rhombohedral zinc tin antimonide (ZnSnSb2) (space group R3m), (11-20) face, film 8.9 angstroms in thickness; LDA (remark: doubtful); vacuum work function: 4.62 eV
o-hafnium oxide(100) surface (space group Pca21), film 10.4 angstroms in thickness; HSE06@PBE; computed bandgap energy: 5.91 eV; vs lab value: bulk HfO2 (amorphous): band gap = 5.7 eV (electron energy loss spectroscopy)